DFT results

compound, system, functional, remark, anharmonic fundamental wavenumber without mode coupling [cm-1], ν_anh(0→2) [cm-1], ν_anh(0→1) with D replacing H [cm-1], anharmonic H/D frequency ratio, relative anharmonic correction to the harmonic frequency [%]
cuprite (Cu2O), "interstitial hydrogen atom, charge +1, Cs symmetry, local vibrational mode: the highest of 6 found about its light atoms, mainly a stretch of O-H", DFT (r2SCAN), the structure may be metastable in r2SCAN, 3188, 6103, 2373, 1.344, -7.0